DFT results

Compound & Symmetry & Theory & Remark & Result \\
\hline
silver gallium ditelluride (AgGaTe$_2$) & P-4m2, #115 & r²SCAN & - & G$_{VRH}$ 16.93 GPa; VRH Young's modulus 45.32 GPa; single-crystal elastic constant C11 74.01 GPa; single-crystal elastic constant C12 25.24 GPa; single-crystal elastic constant C13 39.25 GPa; single-crystal elastic constant C33 65.34 GPa \\
CsB2NbO6 & R-3m & MACE-MPA-0 (machine-learned potential) & - & G$_{VRH}$ 36.03 GPa; VRH Young's modulus 90.16 GPa; Poisson's ratio ν$_H$ in the Hill approximation 0.251; aggregate compressional wave velocity V$_P$ 5.320 km/s; polycrystalline shear wave velocity 3.066 km/s; Debye temperature Θ$_D$ from the average sound velocity 412.1 K \\
RbNaTe & P4/nmm, #129 & SevenNet-0 (machine-learned potential) & doubtful: it relaxed to a cell whose proportions differ from the given one's by over 8% & G$_{VRH}$ 6.50 GPa; VRH Young's modulus 16.86 GPa; single-crystal elastic constant C11 20.22 GPa; single-crystal elastic constant C12 11.58 GPa; single-crystal elastic constant C13 9.94 GPa; single-crystal elastic constant C33 21.43 GPa \\
Rb$_2$NaTiOF$_5$ & I4mm, #107 & GGA-PBEsol & - & G$_{VRH}$ 25.18 GPa; VRH Young's modulus 63.19 GPa; single-crystal elastic constant C11 75.10 GPa; single-crystal elastic constant C12 27.66 GPa; single-crystal elastic constant C13 26.78 GPa; single-crystal elastic constant C33 74.01 GPa \\